formula, symmetry, system, theory, remark, result
monoclinic zirconium(IV) oxide, P2_1/c, "nearest-neighbor C(O)–Ta(Zr) pair, charge 0, spin 1/2, on the O site with 4 Zr at a mean 2.21 Å, about C1 symmetry, nucleus: O with 3 Zr at 2.15 to 2.28 Å and 1 Ta at 2.21 Å, 2.54 Å from the atom with the most spin", DD-PBE0 on HSE06 geometries, this charge is never the stable one, isotropic ¹⁷O hyperfine coupling a -21.9 MHz; axial ¹⁷O hyperfine coupling b (A∥ = a + 2b) -9.43 MHz; quadrupole coupling eQVzz/h of ¹⁷O -1.57 MHz; net spin on the atom (in its Voronoi cell) 0.058 electrons
α-aluminum(III) oxide, R-3c, "Os(Al), charge -2, spin 1/2, about C1 symmetry, nucleus: O with 3 Al at 1.74 to 1.89 Å and 1 Os at 2.39 Å, 2.39 Å from the atom with the most spin", DD-PBE0 on HSE06 geometries, this charge is never the stable one, isotropic ¹⁷O hyperfine coupling a -146 MHz; axial ¹⁷O hyperfine coupling b (A∥ = a + 2b) -20.8 MHz; quadrupole coupling eQVzz/h of ¹⁷O 2.20 MHz; net spin on the atom (in its Voronoi cell) 0.142 electrons
monoclinic gallium sesquioxide, -, "nearest-neighbor Ca(Ga)–In(Ga) pair, charge +1, spin 1, on the Ga site with 6 O at a mean 2.00 Å and the Ga site with 6 O at a mean 2.00 Å, about C1 symmetry, nucleus: O with 2 Ga at 1.91 to 2.08 Å and 1 Ca at 2.32 Å, with the most spin", HSE06, -, isotropic ¹⁷O hyperfine coupling a -27.5 MHz; axial ¹⁷O hyperfine coupling b (A∥ = a + 2b) -63.4 MHz; quadrupole coupling eQVzz/h of ¹⁷O -14.3 MHz; field-gradient asymmetry η 0.53; net spin on the atom (in its Voronoi cell) 0.860 electrons; net s spin on the atom (in its PAW sphere) 0.013 electrons
anatase titanium(IV) oxide, -, "nearest-neighbor F(O)–Y(Ti) pair, charge +1, spin 1/2, about C2v symmetry, nucleus: O with 2 Ti at 2.13 to 2.14 Å and 1 Y at 2.33 Å, with the most spin", PBEsol on HSE06 geometries, "a lower, rearranged state exists", isotropic ¹⁷O hyperfine coupling a -26.4 MHz; axial ¹⁷O hyperfine coupling b (A∥ = a + 2b) -103 MHz; quadrupole coupling eQVzz/h of ¹⁷O -10.9 MHz; net spin on the atom (in its Voronoi cell) 0.715 electrons
ZrSiO4, I41/amd, "La on Zr's site next to a vacancy of O, charge -2, spin 1/2, about Cs symmetry, nucleus: O with 1 Si at 1.61 Å, 1 Zr at 2.08 Å and 1 La at 2.60 Å, 4.67 Å from the atom with the most spin", r2SCAN on HSE06 geometries, in a test radical the isotropic part was over 25% off the all-electron value, isotropic ¹⁷O hyperfine coupling a -5.69 MHz; axial ¹⁷O hyperfine coupling b (A∥ = a + 2b) -0.54 MHz
zinc monoxide, -, "nearest-neighbor Ag(Zn)–Al(Zn) pair, charge +1, spin 1/2, about C1 symmetry, nucleus: O with 3 Zn at 1.97 to 1.99 Å and 1 Ag at 2.12 Å, 2.12 Å from the atom with the most spin", HSE06, -, isotropic ¹⁷O hyperfine coupling a -50.5 MHz; axial ¹⁷O hyperfine coupling b (A∥ = a + 2b) -44.4 MHz; quadrupole coupling eQVzz/h of ¹⁷O -4.78 MHz; field-gradient asymmetry η 0.05; net spin on the atom (in its Voronoi cell) 0.268 electrons; net s spin on the atom (in its PAW sphere) 0.008 electrons
hafnium(IV) oxide, Pca2_1, "nearest-neighbor F(O)–Ti(Hf) pair, charge 0, spin 1/2, on the O site with 3 Hf at a mean 2.10 Å, about C1 symmetry, nucleus: O with 1 Ti at 2.09 Å and 3 Hf at 2.11 to 2.22 Å, 2.09 Å from the atom with the most spin", PBEsol on HSE06 geometries, the electron may be partly the host's own, isotropic ¹⁷O hyperfine coupling a 2.58 MHz; axial ¹⁷O hyperfine coupling b (A∥ = a + 2b) -3.35 MHz; quadrupole coupling eQVzz/h of ¹⁷O -0.62 MHz; net spin on the atom (in its Voronoi cell) 0.026 electrons
indium gallium zinc oxide, P2/m, "Re(Ga), Ga and Zn ordered in rows, charge +2, spin 1, about Cs symmetry, nucleus: O with 1 Re at 1.96 Å and 3 In at 2.25 to 2.31 Å, 1.96 Å from the atom with the most spin", PBEsol on HSE06 geometries, -, isotropic ¹⁷O hyperfine coupling a -0.56 MHz; axial ¹⁷O hyperfine coupling b (A∥ = a + 2b) 4.34 MHz; quadrupole coupling eQVzz/h of ¹⁷O -2.00 MHz; net spin on the atom (in its Voronoi cell) 0.125 electrons
rutile germanium(IV) oxide, P4_2/mnm, "nearest-neighbor As(Ge)–V(O) pair, charge 0, spin 1/2, about Cs symmetry, nucleus: O with 1 As at 1.90 Å and 2 Ge at 1.90 to 1.95 Å, 4.38 Å from the atom with the most spin", HSE06, this charge is never the stable one, isotropic ¹⁷O hyperfine coupling a -17.3 MHz; axial ¹⁷O hyperfine coupling b (A∥ = a + 2b) -3.05 MHz; quadrupole coupling eQVzz/h of ¹⁷O 8.84 MHz; field-gradient asymmetry η 0.37; net spin on the atom (in its Voronoi cell) 0.018 electrons; net s spin on the atom (in its PAW sphere) 0.002 electrons
cubic Y2O3, Ia-3, "Ge on Y's site next to interstitial H, charge +1, spin 1/2, on the Y site with 6 O at a mean 2.28 Å, about C1 symmetry, nucleus: O with 1 Ge at 1.85 Å and 3 Y at 2.33 to 2.54 Å, 1.85 Å from the atom with the most spin", r2SCAN on HSE06 geometries, this charge is never the stable one; in a test radical the isotropic part was over 25% off the all-electron value, isotropic ¹⁷O hyperfine coupling a -71.5 MHz; axial ¹⁷O hyperfine coupling b (A∥ = a + 2b) -20.3 MHz
α-quartz silicon(IV) oxide, P3_221, "nearest-neighbor Ga(Si)–Li(i) pair, charge -1, spin 1/2, about C1 symmetry, nucleus: O with 1 Si at 1.57 Å and 1 Ga at 1.88 Å, 1.88 Å from the atom with the most spin", DD-PBE0 on HSE06 geometries, this charge is never the stable one, isotropic ¹⁷O hyperfine coupling a -123 MHz; axial ¹⁷O hyperfine coupling b (A∥ = a + 2b) -19.3 MHz; net spin on the atom (in its Voronoi cell) 0.127 electrons
hafnium(IV) silicate, I4_1/amd, "nearest-neighbor P(Si)–P(Si) pair, charge -1, spin 1/2, about C1 symmetry, nucleus: O with 1 P at 1.58 Å and 2 Hf at 2.17 to 2.35 Å, 3.15 Å from the atom with the most spin", DD-PBE0 on HSE06 geometries, this charge is never the stable one, isotropic ¹⁷O hyperfine coupling a -17.4 MHz; axial ¹⁷O hyperfine coupling b (A∥ = a + 2b) -3.07 MHz; quadrupole coupling eQVzz/h of ¹⁷O -5.61 MHz; net spin on the atom (in its Voronoi cell) 0.019 electrons